crystal & symmetry & system & functional & remark & result \\
\hline
silanol-terminated SiO2 (α-cristobalite, (101) face) with 4.9 single ≡Si–OH sites per nm² & - & Ta atom (in C6H21HfN3O4Ta; bonded to 4 O, and to 2 O of the surface) of the adsorbed product of the step Ta-O-H* + Hf(NMe2)4 → Ta-O-Hf(NMe2)3* + HNMe2 (earlier: TaCl5 binds at O-H and loses Cl as HCl, then H2O replaces the grafted group's Cl with OH, releasing HCl (four times)), coverage 0.61 per nm² & HSE06 ΔSCF on r²SCAN+rVV10 geometries & its lab check passed, but had no case like this; its calibration, in a metal, may not carry over; the product may have lower forms; less sure, as electrons probably drifted into a level that the hole pulls down; less sure for a transition metal in a compound & Ta 4f7/2 core-electron binding energy (CEBE) from the adsorbate-free substrate's vacuum level on a scale anchored to one measured line 31.93 eV \\
H/Si(110) surface, H-covered everywhere but the reaction site & - & reaction AsH3(g) → AsH2* + H* (dissociative adsorption) at two bonded surface atoms (bare Ge and bare Ge), 1.25 nm² cell & HSE06-D3(BJ)//r²SCAN+rVV10 & not checked against measurements & adsorption energy before reaction (negative if bound) -0.86 eV; energy change on going from the separated reactants to the product -2.03 eV \\
reduced-density amorphous InGaZnO4 (ρ = 5.53 g cm⁻³) & - & metal with a share of the trapped electrons at an O vacancy (charge 0) & r²SCAN ΔSCF & not checked against measurements; a learned potential made the glass; some sites may ionize in a larger cell; some sites include a lasting rearrangement of the glass & shift in In 3d core-electron binding energy (ΔCEBE) from the In average of the film without defects, maximum of 25 indium sites 0.56 eV; site-to-site variation (1σ) in the In 3d core-level shift across the 25 sites where the atom in question is In 0.34 eV; In 3d core-level shift (CLS) averaged over the 3 sites with 3 O as bonded neighbours and referenced to the mean In binding energy in the defect-free film 0.14 eV; In 3d core-level shift (CLS) averaged over the 20 sites with 4 O as bonded neighbours and referenced to the mean In binding energy in the defect-free film -0.37 eV \\
GaAs (F-43m) at 6.25% Sn occupancy of the Ga site (1.4×10²¹ Sn atoms per cm³) & - & periodic array of neutral dopants, at the undoped r2SCAN lattice & r²SCAN & not checked against measurements; rough, as the carriers share unlike valleys & calculated strain-induced band-gap shift (dopant lattice strain only) -0.205 eV \\
non-crystalline Sc2O3 & - & reaction Sc-O + H2O → Sc-OH + H-O of one molecule with one Sc-O bond, at one 2.31 Å bond picked as typical, with the attacked Sc bonded to 7 O, and the leaving O to 4 Sc at angles of 90°, 100° and 132° to the bond & r²SCAN+rVV10 & barely checked against measurements; a learned potential made the glass; other bonds change too; probably about 0.2 eV too low, to judge by coupled cluster on molecules; the search is unsure in glasses with a metal; includes the molecule's move from another atom, where it may react more easily; a higher saddle may lie on the way & transition-state energy above the molecule's lowest state beside the bond 0.82 eV \\
gas-phase reaction Mo(CH2CHCH2)4 → Mo(CH2CHCH2)2(CH2CHCH) + CH3CHCH2 & - & - & ωB97M-V//PBE0-D3(BJ) & this method missed its lab check on main-group barriers & ΔH‡(298 K), single step 231.0 kJ/mol \\
Mo(CH2CHCHCH2)2(CH2CHCCH2) on the (110) surface of molybdenum & - & - & rev-vdW-DF2 & this method missed its lab check & formation energy with Mo(s), CH4(g) and H2(g) as reference states 7.81 eV \\
oxygen interstitial (O_i) in amorphous Ga-Zn oxide with Ga:Zn = 1:5 & - & at a site where it rests at charge 0 as a peroxide ion, with O bonded to Zn at 2.03 Å, Zn at 2.04 Å, and O bonded to Zn at 1.90 Å, Zn at 2.16 Å & HSE06 (relaxed in HSE06) & a learned potential made the glass; not checked against measurements, and a related check on crystals missed; one site in one model & correlation energy U including structural relaxation -0.13 eV \\
OH on bare La2O3(0001) in its hexagonal polymorph & - & coverage 0.83 per nm², intact & rev-vdW-DF2//r²SCAN+rVV10 & not checked against measurements & electronic adsorption energy ΔE_ads, exothermic negative -1.69 eV \\
beta-Si3N4 & - & Re-for-Si substitution & HSE & - & minimum Re–N interatomic distance in charge state +2 1.83 Å; Re off-site displacement, q = +2 0.13 Å; minimum Re–N interatomic distance in charge state +1 1.85 Å; Re off-site displacement, q = +1 0.23 Å; minimum Re–N interatomic distance in charge state 0 1.89 Å; Re off-site displacement, q = 0 0.33 Å \\
rutile MgF2 & P42/mnm & Fe on Mg's site & HSE & this method missed its lab check on levels & ZPL of the conduction-band-to-defect transition (initial charge state +1) 5.18 eV; reorganisation energy λ for electron capture by a centre of charge +1 1.78 eV; average phonon energy ⟨ħω⟩ for electron trapping at a defect of charge +1 67 meV; lower bound on the Huang–Rhys factor S for electron capture in charge state +1 26.6; classical barrier for electron capture by multiphonon emission at a center of charge +1 1.63 eV; Eem (radiative e⁻ capture, initial charge +1) 3.41 eV \\
bare NiAl(110) surface & - & C atom (bonded to 3 H and N; one of 4 alike) of intact adsorbed SiMe2(NMe2)2, coverage 1.08 per nm² & r²SCAN on r²SCAN+rVV10 geometries & - & ground-state partial charge on C from Bader analysis 0.27 e; spread of the C 1s initial-state shifts across like atoms (highest minus lowest) 0.11 eV \\
LaF3(0001) & - & reaction La* + 3 F* + SiH4(g) → La vacancy + LaHF2(g) + SiH3F(g) at a top La atom (originally bonded to 9 F), 1.33 nm² cell & rev-vdW-DF2//r²SCAN+rVV10 & r2SCAN+rVV10 missed its lab check on which materials etch & overall reaction energy per atom removed 6.71 eV \\
gas-phase reaction Sc(iPr)3 → Sc(iPr)2 + iPr & - & - & PBE0-D3(BJ) & not checked against measurements & bond dissociation energy at 298 K (as an enthalpy) 253.1 kJ/mol; entropy change of the reaction at 298 K and 1 bar 195 J/(mol K) \\
pre-reactive complex for gas-phase ligand exchange between AlH(CH3)2 and Al(C2H5)3 to form Al(C2H5)(CH3)2 and AlH(C2H5)2 & - & singlet & ωB97X-D3(BJ) & - & Al–H separation for the bond created by the reaction 3.34 Å; Mayer bond order of the Al–H bond formed in the reaction 0.00 \\
gaseous Hf(C6H10NO2)2(OtBu)2 (C6H10NO2 has SMILES CC([O-])=CC(=O)N(C)C) & - & from the crystal with space group C2/c, 2 formula units per primitive cell, hypothetical packing copied from the Ti analogue & rev-vdW-DF2 & - & dipole moment 8.87 D; mean Hf-O bond length 2.076 Å \\